Task: estimate the rev-vdW-DF2 on r²SCAN+rVV10 geometries result for the reaction Si-O + HCl → Si-Cl + H-O of one molecule with one Si-O bond in amorphous organosilica (SiCOH) with a quarter of its siloxane linkages replaced by Si-CH2-Si (represented by Si32C16O48H32) (one bond chosen as representative, 1.62 Å long, coordination 3 O + 1 C at the attacked Si and 2 Si at the leaving O, angle at that O 142°) (remark: barely checked against measurements; the glass is a bond-switching model; probably about 0.2 eV too low, to judge by coupled cluster on molecules; the highest of 2 saddles; the attacked bond doesn't fully break; a higher saddle may lie on the way).
Answer: energy of the transition state with respect to the separated reactants (free molecule and glass) 1.74 eV and E_act with respect to the molecule's most favorable state next to the bond 1.93 eV

Task: estimate the r²SCAN+rVV10 result for the reaction Si-H + CH3OH → Si-OCH3 + H2 of one molecule with one Si-H bond in amorphous SiN:H containing 20 at.% hydrogen (modeled as Si44N62H26) (attack at Si bearing 1 H and 3 N, leaving H attached to 1 Si, at one 1.47 Å bond selected for a low-energy TS) (remark: barely checked against measurements; the glass is a bond-switching model; probably about 0.2 eV too low, to judge by coupled cluster on molecules).
Answer: energy of the transition state with respect to the separated reactants (free molecule and glass) 0.98 eV and E_act with respect to the molecule's most favorable state next to the bond 1.91 eV

Q: What does rev-vdW-DF2//r²SCAN+rVV10 give for the reaction HfCp(NMe2)3 → C11H22HfN3* + H* (by C-H scission; HfCp(NMe2)3 = (cyclopentadienyl)tris(dimethylamido)hafnium) at a full inhibitor layer of butanethiol (bound by BuSH → C4H9* + S* + ½ H2; 2.7 per nm²) on W(110) (clean surface) (1.48 nm² periodic slab model) (remark: not checked against measurements; an unconfirmed saddle; the inhibitors move aside, over an unknown barrier)?
A: The saddle-point energy relative to the isolated reactants is 0.77 eV, the ΔE‡ (from the adsorbed state) is 1.58 eV and the shift of the transition-state energy by the inhibitor, inhibited less uninhibited surface, each at its best site is 3.44 eV.

Task: estimate the optB88-vdW//r²SCAN+rVV10 result for the reaction O-H* + Ru(dmbd)(CO)3 → O-Ru(CO)3(dmbd·H)* (Ru(dmbd)(CO)3 = tricarbonyl(2,3-dimethylbutadiene)ruthenium) at a full inhibitor layer of butylphosphonic acid (bound by BuPO3H2 + OH* → PC4H10O3* + H2O; 3.4 per nm²) on a-SiO2 slab with 4.1 surface OH per nm² (1.45 nm² periodic slab model) (remark: not checked against measurements; from a constrained structure, not a true saddle; one patch of a glass that a learned potential made; the slab has a lower form).
Answer: saddle-point energy relative to the isolated reactants 4.41 eV and ΔE‡ (from the adsorbed state) 5.41 eV